Computed values

We ran r²SCAN, with faces that a learned potential relaxed and DFT didn't on PdF$_{4}$ (palladium fluoride) (I4$_{1}$md, tetragonal) and found that its formation energy of a 5 nm particle, from slabs that a learned potential relaxed and DFT didn't is -1.294 eV per atom.
When Y3NiPd2Tl3 (P-62m) is calculated with r2SCAN, the formation energy is -0.62 eV/atom.
We ran r2SCAN on CsIrGe (cesium iridium germanide) (P6$_{3}$/mmc, hexagonal) and found that its volume is 29.8 Å³/atom.
When ZnTe:P ([P] = 10^19 cm⁻³, growth temperature 1000 °C, anion share 0.1) is calculated with our DFT code (r²SCAN), the log10 of the holes per cm³ is 19.00, the log10 of the compensating charge per cm³ is 14.17, the log10 of the solubility per cm³ is 20.43 and the supersaturation is -0.784 eV.
When Si: the Si(001) surface with 1 C, 2 O and 3 H added, structure f7376b is calculated with our DFT code (PBEsol), the energy from the start is -0.32 eV.
When Mg3ZnO4 (Pm-3m) is calculated with r2SCAN, the volume is 9.4 Å³/atom.
When K$_{5}$NO$_{4}$(NO$_{3}$)$_{2}$ (Imm2, orthorhombic) is calculated with r2SCAN, the formation energy is -1.05 eV/atom.
We ran r2SCAN on Th2N2SeBr (Cmce) and found that its formation energy is -2.03 eV/atom.
When Cu3Au-type TaIr$_{3}$ is calculated with r2SCAN, the net magnetic moment is 0.00 μB/atom.
We ran r2SCAN on GaSb: GaSb with 2 Si added, and 1 Ga and 2 Sb removed, in charge state −2, structure d1a7f8 and found that its energy from the start is -0.25 eV.
We ran VASP (mBJ) on Al$_{3}$GaAsSb$_{3}$ (thickness 0.96 um, dopant conc. 1E+15 cm-3) and found that its breakdown voltage is 31.8 V, its electrons' ionisation threshold is 2.72 eV and its electrons' drift velocity at breakdown is 0.471 10⁷ cm/s.
When Li$_{2}$MgO$_{2}$ (lithium magnesium oxide) (P-3m1, trigonal) is calculated with BEEF-vdW, the volume is 8.9 Å³/atom.
When a neutral O vacancy in BaMn2O3 (Immm) (O-rich) is calculated with r²SCAN+U, the formation energy is 5.29 eV.
We ran r2SCAN on Be3Ga7AlI16 (P1) and found that its volume is 38.0 Å³/atom.
When ScHf10N12 (P-31m) is calculated with r2SCAN, the volume is 12.0 Å³/atom.
We ran DD-r²SCANH on Li$_{3}$AlP$_{2}$ (lithium aluminum phosphide) (Cmce, orthorhombic) and found that its excess of the least direct gap over the band gap by DD-r2SCANH is 0.00 eV.
We ran r2SCAN on PbZrF$_{6}$ (lead zirconium fluoride) (C2/m, monoclinic) and found that its calculated least direct gap is 5.61 eV.
We ran RPBE against the same mixture on Ti$_{3}$Ta$_{2}$Ga$_{2}$C$_{4}$ (titanium tantalum gallium carbide) (R-3m, rhombohedral) (compare: mixture) and found that its energy in RPBE above the mixture of its competing phases is 19 meV per atom.
We ran r2SCAN on the (1 0 3) surface of Ba-Mg-Pb compound BaMg$_{2}$Pb$_{2}$ (I4/mmm, tetragonal) and found that its work function is 3.55 eV.
We ran r²SCAN+rVV10 on CsK3Se4 (C2) and found that its volume is 35.6 Å³/atom.
When Ce-doped {Y$_{9}$Ca$_{3}$}[Hf$_{4}$Mg$_{4}$](Al$_{9}$Si$_{3}$)O$_{48}$ is calculated with VASP (LDA), the emission energy is 2.389 eV and the vibrational width at 300 K is 274 meV.
When the Ru(0001)-supported Pt$_{3}$In overlayer (applied strain −2%, 25 °C, 1 Pa) is calculated with RPBE (remark: counted from water less hydrogen), the energy of adsorbed O is 2.08 eV.
We ran HSE06 on La$_{4}$AsO$_{4}$I (Cmmm, orthorhombic) and found that its calculated band gap is 2.30 eV.
We ran r2SCAN on Ba$_{2}$Cu$_{3}$TaO$_{6}$ (barium copper tantalum oxide) (P6$_{3}$/mcm, hexagonal) and found that its volume is 17.8 Å³/atom.